Calculated properties

We ran PBEsol on disilicon dinitride oxide (space group #36) (under 16 GPa) and found that its maximum first-shell bond length around oxygen is 1.620 angstrom and its relative volume variation is -14.39 %.
We ran PBE+D3(BJ) on CrO3 (space group Ama2) (-2.4% biaxial strain in the (001) plane) and found that its maximum first-shell bond length around oxygen is 1.749 angstrom and its perpendicular strain ε$_{⊥}$ along the (001) normal is 1.857 %.
When SnWO$_{5}$ (space group #38) ((010) in-plane biaxial strain of +1%) is calculated with PBEsol, the maximum first-shell bond length around oxygen is 2.082 angstrom and the perpendicular strain ε$_{⊥}$ along the (010) normal is -0.546 %.
We ran r2SCAN on trititanium pentoxide (space group #12) ((100) in-plane biaxial strain of -0.5%) and found that its maximum first-shell bond length around oxygen is 2.179 angstrom and its perpendicular strain ε$_{⊥}$ along the (100) normal is 0.613 %.
When a free-standing 2D crystal of SnMgO$_{2}$ (biaxial in-plane strain ε = -1%) is calculated with r2SCAN (remark: doubtful), the maximum first-shell bond length around oxygen is 2.816 angstrom.
We ran PBEsol on TiSO$_{5}$ (space group #62) (uniaxial strain ∥ [010]: -2%) and found that its maximum first-shell bond length around oxygen is 1.782 angstrom and its mean ε$_{trans}$ is 0.532 %.
We ran PBEsol on rubidium tellurite (space group #12) ((010) in-plane biaxial strain of +1%) and found that its maximum first-shell bond length around oxygen is 1.874 angstrom and its perpendicular strain ε$_{⊥}$ along the (010) normal is -0.649 %.
We ran PBE on aluminum tantalate (space group #12) ((001) in-plane biaxial strain of +1.5%) and found that its maximum first-shell bond length around oxygen is 2.175 angstrom and its perpendicular strain ε$_{⊥}$ along the (001) normal is -0.846 %.
When LiNbO3 (space group C2/m) (-2.25% biaxial strain in the (010) plane) is calculated with PBE, the maximum first-shell bond length around oxygen is 2.080 angstrom and the perpendicular strain ε$_{⊥}$ along the (010) normal is 0.872 %.
When AsNbO$_{4}$ (space group #31) (uniaxial strain ∥ [001]: -1.2%) is calculated with PBE+D3(BJ), the maximum first-shell bond length around oxygen is 2.052 angstrom and the mean ε$_{trans}$ is 0.072 %.
When LiCuAg6O4 (space group C2) (+2% biaxial strain in the (010) plane) is calculated with PBE, the maximum first-shell bond length around oxygen is 2.170 angstrom and the perpendicular strain ε$_{⊥}$ along the (010) normal is -2.858 %.
We ran r2SCAN on Ti2SnSiO8 (space group Pmmm) (at 8 GPa) and found that its maximum first-shell bond length around oxygen is 2.047 angstrom and its relative volume variation is -3.083 %.
When SnSi$_{2}$O$_{6}$ (space group #21) is calculated with PBEsol, the maximum first-shell bond length around oxygen is 1.631 angstrom.
We ran PBEsol on ordered Mg$_{0.5}$Zn$_{0.5}$O (space group #8) ((010) in-plane biaxial strain of +1%) and found that its maximum first-shell bond length around oxygen is 1.998 angstrom and its perpendicular strain ε$_{⊥}$ along the (010) normal is -1.028 %.
When HfSnO$_{4}$ (space group #65) ((001) in-plane biaxial strain of +1%) is calculated with PBE, the maximum first-shell bond length around oxygen is 2.122 angstrom and the perpendicular strain ε$_{⊥}$ along the (001) normal is -0.599 %.
When tantalum pentoxide (space group #65) ((100) in-plane biaxial strain of +1%) is calculated with r2SCAN, the maximum first-shell bond length around oxygen is 2.230 angstrom and the perpendicular strain ε$_{⊥}$ along the (100) normal is -0.688 %.